Calculated properties

Compound	Symmetry	Case	Method	Remark	Energy of substitution [eV]
zinc-blende gallium mononitride	-	Hg at the Ga position (HgGa), 1 in 16	SevenNet-0 (machine-learned potential)	-	4.31
Co3NiSi8	Pmmm	Ge substituting for Si (next to 4 Co), 1 in 16	PBE	-	0.73
ordered Zr0.5Hf0.5Si	P21/m	Ga at the Si position (GaSi) (next to 3 Hf, 2 Si and 4 Zr), 1 in 16	r2SCAN	doubtful: it includes the strain energy of another functional's geometry	0.36
PtPdSi2	Pmc21	Cu at the Pt position (CuPt), 1 in 8	PBEsol	-	1.49
ThAl2	Fd-3m	Ge at the Al position (GeAl), 1 in 16	PBEsol	-	-0.19
RbCu4S3	P4/mmm	Se substituting for S (8-fold site), 1 in 12	PBE	doubtful: it includes the strain energy of another functional's geometry	0.33
Cs4Au7Sn2	R-3m	Ag substituting for Au (6-fold site), 1 in 14	PBEsol	-	0.41
Na3OCl	Pm-3m	Se substituting for Cl, 1 in 8	MACE-MPA-0 (machine-learned potential)	-	1.04